First-principles data

## MoSSe homobilayer with atomic sequence Se-Mo-S-S-Mo-Se from the bottom, on the sliding pathway from AbA BcB to AbA CaC, under 1 GPa of vertical compressive stress, atomic planes lettered upward, capitals mark anions
rev-vdW-DF2 results
remark: not checked against measurements; sensitive to the choice of valence shells
shear DW energy (FK model): 1.125 eV/nm
tensile domain-wall energy per unit length in the FK model: 1.806 eV/nm
tensile domain-wall width w from the Frenkel-Kontorova (FK) model: 5.06 nm